Simulation summary

Compound; Space group; Functional; Result
monoclinic Cs3Ba2USe6; C2/m; r2SCAN+rVV10; "rms displacement along one axis at 0 K (Cs) 0.051 Å; rms displacement along one axis at 0 K (Ba) 0.041 Å; rms displacement along one axis at 0 K (U) 0.031 Å; rms displacement along one axis at 0 K (Se) 0.047 Å"
eitelite Na2Mg(CO3)2; -; r2SCAN; "rms displacement along one axis at 0 K (Na) 0.067 Å; rms displacement along one axis at 0 K (Mg) 0.051 Å; rms displacement along one axis at 0 K (C) 0.051 Å; rms displacement along one axis at 0 K (O) 0.062 Å"